Calculated properties

O-substituted TiN(100) (8.4 O per nm² on N sites), initially bare, recoil ejection of TiO3 from the surface, 23.21 eV recoil along the outward surface normal applied to TiO₃ as a unit, bridging ligands included, 2 Ti-N and 12 O-Ti surface bonds, Ti 0.36 Å beneath the topmost atom, 0.71 nm² supercell, T = 0 K, single MD trajectory, fragment taken as the kicked atoms with any ligands carried along, less any that detached by r2SCAN molecular dynamics -> magnetization inside the outgoing fragment's atomic spheres at 80.59 fs 0.95 μB, magnetization inside the outgoing fragment's atomic spheres at 104.56 fs 0.21 μB, magnetization inside the outgoing fragment's atomic spheres at 167.63 fs 0.09 μB, magnetization inside the outgoing fragment's atomic spheres at 170.15 fs 0.11 μB, magnetization inside the outgoing fragment's atomic spheres at 199.08 fs 0.12 μB
Ni(CO)₄* → Ni(CO)₃* + CO* on the (110) face of NiAl, Al/Ni-terminated, with 5.3 CH₃ nm⁻² preadsorbed, slab cell with a surface area of 0.94 nm² by optB88-vdW//rev-vdW-DF2 (remark: the same calculation in rev-vdW-DF2 missed its lab check on clean surfaces' barriers; any barrier to entering the layer is left out) -> transition-state level on the energy profile, with the gas-phase reactant as zero -1.52 eV
ordered Hf₀.₅Zr₀.₅O₂ (Pc), pair made of aluminum incorporated on the hafnium sublattice and titanium incorporated on the hafnium sublattice, polar orthorhombic phase, Hf and Zr in alternate (001) planes, charge -2, spin 1/2, about C1 symmetry, nucleus: O with 1 Ti at 1.98 Å and 2 Zr at 2.04 to 2.16 Å, 1.98 Å from the atom with the most spin by PBEsol on HSE06 geometries -> a_iso(¹⁷O) 3.55 MHz, axial component of the ¹⁷O hyperfine tensor, (A∥ − A_iso)/2 -0.59 MHz, ¹⁷O C_Q 1.29 MHz, net spin within the atom's Voronoi cell 0.000 electrons
β-gallium(III) oxide (C2/m), pair made of carbon incorporated on the oxygen sublattice and tin incorporated on the gallium sublattice, charge 0, spin 1/2, on the Ga site with 6 O at a mean 2.00 Å and the O site with 3 Ga at a mean 1.87 Å, about Cs symmetry, nucleus: O with 3 Ga at 1.86 to 1.95 Å, 2.99 Å from the atom with the most spin, mean of 2 alike by r2SCAN on HSE06 geometries (remark: this charge is never the stable one; in a test radical the isotropic part was over 25% off the all-electron value) -> a_iso(¹⁷O) -6.31 MHz, axial component of the ¹⁷O hyperfine tensor, (A∥ − A_iso)/2 -2.58 MHz
a free-standing (112) film of 8 cation layers cut from tetragonal (P42/nmc) ZrO2, indexed on a 3.6 × 3.6 × 5.2 Å cell, with 3 H2O taken up on each face per 37 Å² cell by one-shot HSE06 on r2SCAN+rVV10 orbitals and geometries (remark: the same calculation in r2SCAN+rVV10 missed its lab check; the bare film is only metastable; it may have no barrier to the lower form; only metastable) -> energy of adsorption on the initially bare film, per H₂O (negative when energetically favoured) -1.342 eV
thermal Mo ALD on Mo(110) with MoOF₄ as precursor and AlH₃(N(CH₃)₃) as co-reactant, doses: 10 Pa for 2 s then 100 Pa for 10 s, with 5 s purges by a mean-field microkinetic model on optB88-vdW//rev-vdW-DF2 (worse than guessing on published processes) (remark: this model missed its lab check; some by-products' volatility is assumed; saturation is unsure, as dense layers rebuild the surface; the cycles deposit an excess of the co-reactant's metal, with solid Al2O3 favoured; the co-reactant alone keeps depositing its own metal; not yet steady) -> net GPC (Mo, 400 °C) 0.00 atoms/nm²
wurtzite GaN (P63mc), N on Ga's site, charge -2, spin 1, about C1 symmetry, nucleus: N with 1 N at 1.27 Å and 1 Ga at 1.91 Å, part of the defect and with the most spin by HSE06 (remark: the state is in doubt; the ground state is unsure) -> ¹⁴N isotropic hyperfine coupling constant 35.0 MHz, ¹⁴N anisotropic hyperfine constant b (A∥ = a + 2b) -14.9 MHz, quadrupolar coupling constant C_Q for nitrogen-14 -0.69 MHz, asymmetry parameter η 0.09, net spin within the atom's Voronoi cell 1.049 electrons, integrated s spin density inside the atomic PAW sphere 0.036 electrons
Mg in place of Hf at the 180° domain wall on (100) in polar orthorhombic (Pca21) HfO2, with the tetragonal pattern reversed and the polar layers in register, charge -2, defect at (0, 0, 0) of the non-polar parent's cell, one defect per 51 Å² of wall, wall moving with oxygen crossing the cation plane by r2SCAN on r2SCAN+rVV10 geometries (remark: not checked against measurements; uncorrected for its images' field, which can attract the wall) -> domain-wall step barrier through the defect, easier direction 0.027 eV, energy barrier for the DW to step through the point defect, hard direction of motion 0.502 eV, highest overall energy barrier for domain-wall motion past the defect in the easier direction 0.424 eV, E_a for domain-wall motion past the defect (overall, hard direction) 0.502 eV
amorphous ternary oxide containing gallium and zinc in a mole ratio of 2 to 1, Ga atom (bonded to 4 O; 3.82 Å from the defect) at an O vacancy (charge 0; the missing O was bonded to 2 Ga and 1 Zn; nearest metals Zn at 1.3 Å, Ga at 1.6 Å, Ga at 2.8 Å, Ga at 3.2 Å and Ga at 3.5 Å) by HSE06 on r2SCAN geometries (remark: such values missed their lab check; a learned potential made the glass; includes a lasting rearrangement of the glass) -> ⁷¹Ga NMR quadrupolar coupling parameter C_Q -13.2 MHz
two layers of pseudomorphic Cu on Pt(111) by RPBE (remark: the added element's arrangement is assumed) -> work function Φ 4.22 eV
Ni(CH2CHCH2)Cp adsorbed on Ni-terminated δ-Ni2Si(100) (axes b < a < c) precovered with 22.9 Ni per nm², slab cell with a surface area of 1.05 nm² by r2SCAN+rVV10//rev-vdW-DF2 (remark: the same calculation in rev-vdW-DF2 missed its lab check on clean surfaces) -> formation energy from gas-phase (allyl)(cyclopentadienyl)nickel -4.05 eV, adsorption energy difference from the bare surface (positive if weaker) -0.48 eV
Fe/Ta(110) (single adatom) by r2SCAN+rVV10 (remark: this method missed its lab check on barriers; functionals disagree on its spin) -> lowest-barrier direction's hop activation energy 0.419 eV
sublimation Ni3(hfac)6(s) → Ni3(hfac)6(g), ordered representation of a disordered molecular crystal, in space group P21/c, primitive cell containing 4 formula units by rev-vdW-DF2 (remark: this method missed its lab check on differences between like compounds; this functional's sublimation energies depend on the pseudopotentials) -> E_sub (no ZPE or thermal corrections) 174.0 kJ mol⁻¹, sublimation enthalpy at 298 K, estimated as the static lattice energy magnitude minus 2RT 169.0 kJ mol⁻¹, E_coh (relative to isolated molecules at the in-crystal geometry) 196.8 kJ mol⁻¹, negative of the monomer deformation energy in the crystal (−E_def) -22.8 kJ mol⁻¹
metathesis reaction HfI₄ + In(CH₃)₃ → Hf(CH₃)I₃ + In(CH₃)₂I in the gas phase by CCSD(T)//ωB97X-D3(BJ) (remark: not checked against measurements) -> reaction enthalpy ΔH_r (298 K) -6.0 kJ mol⁻¹
Ge(100)-(2×1) with mixed OH/H termination (one OH and one H on every dimer, all OH on a common side of the row) in which 0.8 OH/nm² have been swapped for F, reaction OH(surface) + HF(g) → F(surface) + H2O(g), 1.28 nm² slab cell by RPBE//r2SCAN+rVV10 (remark: r2SCAN+rVV10 missed its lab check on metals) -> ΔE_r averaged over coverage from 0 to this value -0.33 eV
Σ3 asymmetric tilt boundary between the (221̄) and (001) grains of rock-salt HfN, tilted about [11̄0] by PBEsol + Landauer transport (remark: the same calculation in r2SCAN missed its lab check on pure metals' clean boundaries; a lower structure may exist) -> ASR (area-specific resistance) 1.91 fΩ m², mean electron reflectance with the (221̄) grain as the incident side 69.7 %, mean electron reflectance with the (001) grain as the incident side 66.5 %, Landauer–Büttiker conductance per unit area 0.3566 ×10¹⁵ S/m²
clean (0001) surface of β-Si₃N₄, surface Si atom (bonded to 3 N, and to F of the adsorbate; 0.4 Å below the adsorbate-free surface's top heavy atom) beside intact adsorbed CF4, surface coverage 0.67 nm⁻² by PBEsol ΔSCF on r2SCAN+rVV10 geometries (remark: its lab check passed, but had no case like this; the surface is metastable, as it has a lower form; at best metastable, as a reacted form is lower) -> Si 2p3/2 core-level binding energy (CLBE, from the surface's pre-adsorption vacuum level, aligned to one measured peak) 107.48 eV, ΔBE(Si 2p3/2) vs. the substrate peak 0.75 eV
intergranular ruthenium diffusion along the Σ3(112)[11̄0] symmetrical tilt boundary in fcc rhodium by r2SCAN (remark: this method missed its lab check) -> activation enthalpy of diffusion in the [11̄0] direction, including any defect formation enthalpy 2.70 eV, activation enthalpy of diffusion in the [111̄] direction, including any defect formation enthalpy 2.73 eV
cubic gallium(III) phosphide, pair made of cadmium incorporated on the gallium sublattice and hydrogen at an interstitial site, charge -1, spin 1/2, about C3v symmetry, nucleus: Ga with 4 P at 2.33 to 2.37 Å, 7.75 Å from the atom with the most spin, mean of 3 alike by DD-PBE0 on HSE06 geometries (remark: this charge is never the stable one) -> net spin within the atom's Voronoi cell 0.009 electrons
hydroxylated monoclinic HfO₂(1̄11) surface (2.3 terminal OH/nm², 2.3 bridging OH/nm²), C atom (in C10H24N3W; bonded to 3 H and C; 2.3 Å above the adsorbate-free surface's top heavy atom; one of 3 alike) of the adsorbed product of the step O-H* + W(NtBu)2(NMe2)2 → O-W(NtBu)2(NMe2)* + HNMe2, surface coverage 0.76 nm⁻² by PBEsol ΔSCF on r2SCAN+rVV10 geometries (remark: its lab check passed, but had no case like this; the product may have lower forms) -> C 1s core-level binding energy (CLBE, from the surface's pre-adsorption vacuum level, aligned to one measured peak) 289.31 eV
4H-silicon carbide (P6₃mc), aluminum incorporated on the carbon sublattice, C_h site, net magnetic moment 1 μB at q = 0 and 0 μB at q = -1, not the lowest-energy form but a metastable one at q = -1 by DD-r2SCAN (remark: the same atoms are lower as another defect; such values missed their lab check) -> lattice relaxation energy in charge state 0, starting from the relaxed structure of charge state -1 0.36 eV, S_HR in charge state 0, from the geometry of charge state -1 5.3, ħΩ (charge 0, 0/-1 configuration coordinate) 61 meV, lattice relaxation energy in charge state -1, starting from the relaxed structure of charge state 0 0.38 eV, S_HR in charge state -1, from the geometry of charge state 0 5.3, ħΩ (charge -1, 0/-1 configuration coordinate) 63 meV
reaction of F⁻ with SiF₂-NH in ring SiF₂NH(SiH₂NH) in water, cleaving the Si-N bond (cluster model of silicon nitride), 1 M etchant, 3 more waters treated explicitly, associative channel by ωB97M-V/SMD//B3LYP-D4 (remark: this method missed its lab check) -> G_rel of the product complex (25 °C, reference: infinitely separated reactants) -119.5 kJ mol⁻¹
normally bonded Si-N pair near the polar-face 4H-SiC/nitrided SiO₂ interface, 1.2 Å into the 4H-SiC from interface 2, the C face, (000-1), of 4H-SiC against nitrided SiO2, total charge 0, reaction: Si-N + H2 → Si-H + H-N by r2SCAN+rVV10 (remark: one path at one site in one model; not checked against measurements) -> activation energy of the forward reaction 1.81 eV, reverse energy barrier 0.68 eV, reaction energy ΔE_r (E_FS − E_IS) 1.14 eV
Al(N(CH₃)₂)(CH₃)₂* ⟶ Al(CH₃)₂* + N(CH₃)₂* over the Al termination of D023-type ZrAl₃(110) by rev-vdW-DF2 (remark: this method puts whole depositions too far uphill) -> surface reaction energy ΔE, each adsorbate in its own cell -0.07 eV
amorphous ternary oxide containing indium and zinc in a mole ratio of 2 to 1, O atom (bonded to 3 In and 1 Zn at 2.01 to 2.35 Å), undefected host, quenched structure no. 5 by HSE06 on r2SCAN geometries (remark: such values missed their lab check; a learned potential made the glass) -> ¹⁷O C_Q 2.65 MHz
V_Ga + 2 H near the Al₂O₃/GaN(0001) interface, 0.8 Å inside GaN from interface 1, Al₂O₃/GaN on the (0001) Ga face by HSE06 (remark: one site in one model; a metastable level; this method missed its lab check) -> ε(0/-1) − E_VBM, GaN 0.99 eV
Si dangling bond (three O back-bonds) near the interface of nitrided SiO₂ on Si₀.₇₅Ge₀.₂₅(110), the Si₀.₇₅Ge₀.₂₅ being strained to Si, 6.1 Å into the amorphous SiO2 from interface 1, total charge 0, reaction: Si• + HF → Si-F + H by HISS + transition-state theory with a kT/h prefactor (remark: one path at one site in one model; the released atom ends up bonded, not free; not checked against measurements) -> log10 of the ZPE-corrected reverse rate constant in s⁻¹ at 125 °C -21.4, log10 of the ZPE-corrected reverse rate constant in s⁻¹ at 400 °C -7.2
gas-phase reaction SiCl₂(NH₂)₂ + NH₃ → SiCl(NH₂)₃ + HCl by CCSD(T)//ωB97X-D3(BJ) -> reaction enthalpy ΔH_r (298 K) 30.3 kJ mol⁻¹
Ru₂Al₃ (I4/mmm), vacancy-assisted palladium migration, replacing ruthenium, with a ruthenium-site vacancy as its partner by optB86b-vdW on r2SCAN geometries (remark: not checked against measurements; an upper bound; activation energies built on it missed their lab check) -> barrier to migration parallel to the (001) plane 3.20 eV, E_m (3D), upper bound 6.44 eV, energy of the highest solute–vacancy exchange transition state above the lowest-energy solute–vacancy pair 2.47 eV
F_O in amorphous In-Ga-Zn-O (In:Ga:Zn = 3:1:2), average over sites by HISS + transition-state theory with r2SCAN prefactors (remark: a learned potential made the glass; not checked against measurements; a lower hop is often missed; one hop doesn't show how mobile it is) -> log10(rate/s⁻¹) of the lowest-barrier F hop to a new site, q = +1, T = 100 °C -3.5, log10(rate/s⁻¹) of the lowest-barrier F hop to a new site, q = +1, T = 250 °C 1.1, log10(rate/s⁻¹) of the lowest-barrier F hop to a new site, q = +1, T = 400 °C 3.6
a-InGaZnO (In:Ga:Zn = 1:4:1), In atom (bonded to 5 O at 2.08 to 2.29 Å), undefected host, quenched structure no. 5 by HSE06 on r2SCAN geometries (remark: such values missed their lab check, which had only other elements; a learned potential made the glass) -> ¹¹⁵In nuclear quadrupole coupling constant (C_Q) -281 MHz
an adatom of F on the S face on free-standing monolayer WSSe (Janus 2H) by r2SCAN+rVV10 (remark: not checked against measurements) -> E_form (neutral, from F₂ gas) -0.51 eV